Computed values

polar orthorhombic Hf0.5Zr0.5O2 with Ge substituting for 6.25% of the cations, (001) film at -2% biaxial strain, one quasi-random Hf15Zr15Ge2O64 cell, single domain, axis 1 the long one and 3 along the polarization as counted from fluorite | r2SCAN (remark: not checked against measurements) | elastic tensor component C11 390 GPa | elastic tensor component C22 401 GPa | elastic tensor component C33 421 GPa | elastic tensor component C23 149 GPa | elastic tensor component C13 116 GPa | elastic tensor component C12 168 GPa
amorphous Al2O3 with 7.2 F per nm², Al atom (bonded to 2 C, and to F of the surface) of intact adsorbed AlEt3, coverage 0.90 per nm² | PBEsol ΔSCF on r2SCAN+rVV10 geometries (remark: its lab check passed, but had no case like this; one small patch, and a learned potential made the glass; the surface is metastable, as it has a lower form; partly dissociated, with a bond stretched by over 18%; its calibration, in a metal, may not carry over; a bond of the surface opens) | Al 2p3/2 XPS binding energy referred to the vacuum level of the surface before adsorption and calibrated to a single measured peak 80.21 eV
CHC* on Al/Sc-terminated Al3Sc(111), 1.16 nm² cell | rev-vdW-DF2 (remark: the surface itself rearranges) | work function at an adsorbate density of 6.9 nm⁻² 3.78 eV
rutile TiO2, magnesium on the titanium site (Mg_Ti), charge -1, spin 1/2, about Cs symmetry, nucleus: O with 3 Ti at 1.93 to 2.01 Å, 2.76 Å from the atom with the most spin, mean of 2 alike | HSE06 (remark: this charge is never the stable one) | isotropic part of the ¹⁷O hyperfine tensor -3.12 MHz | ¹⁷O anisotropic hfi parameter (A∥ − a)/2 -3.26 MHz | e²qQ/h for ¹⁷O 1.76 MHz | quadrupolar asymmetry parameter ηQ 0.72 | atomic spin population (Voronoi partitioning) 0.017 electrons | s-orbital spin population in the atom's PAW sphere 0.001 electrons
vacancy-compensated Ca-doped Pca2₁ ZrO2, Ca on 6.25% of cation sites and vacancies on 3.12% of O sites, stress-free, one quasi-random Zr30Ca2O62 cell, single domain, axis 1 the long one and 3 along the polarization as counted from fluorite | PBEsol (remark: not checked against measurements; the polar phase is strongly distorted) | elastic tensor component C11 316 GPa | elastic tensor component C22 395 GPa | elastic tensor component C33 390 GPa | elastic tensor component C23 133 GPa | elastic tensor component C13 108 GPa | elastic tensor component C12 129 GPa
hydroxylated monoclinic HfO2 (-111) facet with 2.3 terminal OH and 2.3 μ-OH groups per nm², surface Hf atom (bonded to 5 O; 1.6 Å below the adsorbate-free surface's top heavy atom) beside the adsorbed product of the step O-H* + (O)2Hf(NEtMe)2* → (O)3Hf(NEtMe)* + HNEtMe (earlier: Hf(NEtMe)4 binds at O-H and loses NEtMe as HNEtMe, then the grafted group loses NEtMe as HNEtMe to another O-H), coverage 0.76 per nm² | r2SCAN+rVV10 (remark: the product may have lower forms) | smallest bonded Hf–O distance 1.93 Å | max. Hf-O bond distance 2.24 Å
a-InGaZnO (In:Ga:Zn = 1:1:2), O atom (bonded to 1 In, 1 Ga and 1 Zn; 3.31 Å from the defect) at an O vacancy holding one H (charge +1; as H on metal; the missing O was bonded to 1 Ga and 2 Zn; nearest metals Zn at 1.7 Å, Zn at 1.8 Å, Ga at 2.6 Å, Zn at 3.1 Å and Ga at 3.2 Å) | LAK on r2SCAN geometries (remark: such values missed their lab check; a learned potential made the glass) | ¹⁷O NMR quadrupolar coupling parameter C_Q 5.65 MHz
amorphous In-Ga-Zn oxide (In:Ga:Zn = 2:1:1), O atom (bonded to 3 In; 2.84 Å from the defect) at interstitial H (charge -1; as H on metal; nearest metals In at 1.9 Å, In at 2.0 Å, Ga at 3.2 Å, Ga at 3.3 Å and In at 3.3 Å) | LAK on r2SCAN geometries (remark: such values missed their lab check; a learned potential made the glass; usually not the lowest form at this charge) | ¹⁷O NMR quadrupolar coupling parameter C_Q 5.03 MHz